Simulation summary

Q: What does PBEsol give for Ca4As2S [P3m1] (remark: without LO-TO splitting)?
A: The top zone-centre optical mode is 308 cm⁻¹.

Task: estimate the BLYP result for Pb₂SSe [P4/mmm] (remark: without LO-TO splitting).
Answer: top zone-centre optical mode 90 cm⁻¹

Q: What does PET-OMat-S (machine-learned potential) give for CuCo₂ [P4/mmm] (remark: without LO-TO splitting)?
A: The top zone-centre optical mode is 328 cm⁻¹.

Q: What does PBE give for TiNbO₄ [Cmmm] (remark: without LO-TO splitting)?
A: The top zone-centre optical mode is 630 cm⁻¹.